Computed values

A pair made of Ge incorporated on the Al sublattice and interstitial N in AlN (minimum-energy configuration at every charge state) was studied in DFT (r2SCAN) (remark: not checked against measurements), where its relaxation volume at charge -2, Fermi level at the top of the valence band equals 14.3 Å^3, its charge-state -2 relaxation volume, Fermi level pinned to the conduction band edge equals 0.8 Å^3, its formation energy shift per percent of tensile biaxial (001) strain, q = -2, at E_F = E_V equals -390 meV/%, its strain derivative of the defect formation energy for uniaxial stress along [100] (tensile strain positive), charge state -2, E_F at the VBM, minimum over defect orientations equals -172 meV/% and its formation energy change per unit tensile strain under [100] uniaxial stress, highest value over orientations, q = -2, E_F at the valence band maximum equals -73 meV/%.